Computed values

SiOS (P41); r²SCAN; shear modulus of elasticity 16 GPa; Young modulus 41 GPa
lutetium oxyselenide (P63/mmc); r2SCAN+rVV10; shear modulus of elasticity 72 GPa; Young modulus 183 GPa
Nb5CoAl2 intermetallic (I4/mcm); GGA-PBEsol; shear modulus of elasticity 46 GPa; Young modulus 127 GPa
rubidium magnesium mercury telluride (Rb4Mg3Hg3Te8) (C2); r2SCAN+rVV10; shear modulus of elasticity 9 GPa; Young modulus 23 GPa